Calculated properties

When a 2D sheet of WTe2 in #160 (3-layer) is calculated with PBE0@PBE (remark: doubtful), the ionization potential is 5.22 eV.
When the neutral S vacancy (next to 1 Hg and 3 Zn) in HgZnS2 in #186 (32-site supercell) is calculated with HSE06@PBE, the computed widest gap near the Fermi level is 1.634 eV and the computed gap between filled and empty levels is 1.634 eV.
We ran DFT-PBEsol on rock-salt ZrN and found that its lattice constant a is 4.552 Å, its density is 7.410 g/cm³, its mean distance to the nearest neighbour is 2.276 Å and its shortest distance between two atoms is 2.276 Å. In experiments on it, a = 4.585 Å (fcc metal lattice, 298 K) and the density is 7.3 g/cm³ (rocksalt, X-ray density).
We ran r2SCAN+D3(BJ) on Nb2W2S5Se3 in #6 and found that its formation energy is -0.98 eV per atom.